At the rSCAN level, MgHgCd2Se4 (magnesium mercury cadmium selenide) (I-4) (superlattice with 1/1 periodicity) shows a hole effective mass (harmonic mean over directions) of 0.269 m_e.